Computed values

## D022 TaPd3, Ni_Ta center, 1 out of 9
r2SCAN results
density of states within about 0.4 eV of the Fermi level: 0.421 states/eV per atom
spin polarisation near the Fermi level: -1.43 %
net spin moment of the cell: 1.773 μB
largest spin moment on one atom: 1.102 μB

## Pd3B in Pnma, no. 62
PBEsol results
density of states within about 0.4 eV of the Fermi level: 0.392 states/eV per atom

## HfNb2Si2C5 in Cm, no. 8, vanadium atom occupying a niobium lattice site (site 1 of 2), 1 out of 6
SCAN+rVV10 results
density of states within about 0.4 eV of the Fermi level: 0.323 states/eV per atom

## LaO3 in Cmcm, no. 63
HSE06 results
remark: doubtful: it includes the strain energy of another functional's geometry
energy of formation: -2.1 eV/atom

## RbMnCl2Br in I4/mcm, no. 140, neutral Br_Mn center, 40-atom supercell
r2SCAN+rVV10 results
calculated widest gap near the Fermi level: 1.471 eV

## NiBiSe in P2_13, no. 198, neutral Se_Bi center, 24-atom supercell
OFR2 results
density of states within about 0.4 eV of the Fermi level: 0.546 states/eV per atom

## In3GaPSb3 in P1, no. 1, neutral Ga_Sb center (next to 4 In), relative to the pure elements, supercell of 32 atoms
HSE06 results
remark: doubtful: it includes the strain energy of another functional's geometry
defect formation energy: 1.9 eV

## LaHCl2 in R3m, no. 160, neutral Cu_i center, relative to the pure elements, supercell of 28 atoms
rVV10 results
defect formation energy: 2.8 eV

## LaAu2ZnAl(100) slab in I-4m2, no. 119, t_film = 8.4 Å
r2SCAN results
mean distance to the nearest neighbour: 2.668 Å
distance between the film's outermost nuclei: 6.400 Å
shortest distance between two atoms: 2.506 Å

## SrRh2P2 in I4/mmm, no. 139, neutral P_i center, 25-atom supercell
r2SCAN-L results
density of states within about 0.4 eV of the Fermi level: 0.638 states/eV per atom

## Au2Sn3(10-11) slab in R-3c, no. 167, t_film = 8.8 Å
PET-MAD-S 1.6 (machine-learned potential) results
surface energy: 0.5 J/m2

## ScPt9Sn2 in P4/mmm, no. 123, neutral V_Pt center (site 4 of 4), relative to the pure elements, supercell of 24 atoms
SevenNet-l3i5 (machine-learned potential) results
defect formation energy: 1.0 eV

## Sc3Ti5N8 in R-3m
SOGGA11 results
density of states within about 0.4 eV of the Fermi level: 0.357 states/eV per atom

## HfNbSn2S8 in Pm, sheet, 1 layer
HSE06+D3(BJ) results
calculated band gap: 0.0 eV

## IrCoAl2 in P4/mmm
r2SCAN results
remark: doubtful
volume: 13 Å³/atom

## ZrPd2Si2 in I4/mmm, no. 139, neutral N_i center, 25-atom supercell
HISS results
density of states within about 0.4 eV of the Fermi level: 0.314 states/eV per atom